Th3Te3H3IBr2 in #8 by vdW-DF-cx (remark: doubtful: it includes the strain energy of another functional's geometry) → E_f -1.27 eV per atom